Calculated properties

r²SCAN gives La₂VFeO₆ (space group P2₁/c, No. 14) a net magnetic moment μ of 0.30 μB per atom.
PBE predicts that IrCu₃ (space group Fm3̄m, No. 225) has a heat of formation of 0.19 eV/atom.